At the ωB97M-V/C-PCM//B3LYP-D4 level, In-P bond breaking by HCl(aq) in InP modeled as an InCl2(H2O)-PH2 cluster (3 further explicit waters, etchant at 1 mol/L, its parts already together, a path on which the metal first binds the new group) (remark: this method missed its lab check; includes the metal's uptake of water; the metal may hold too few waters) shows a Gibbs energy of the product complex relative to the separated reactants (25 °C) of -52.3 kJ/mol.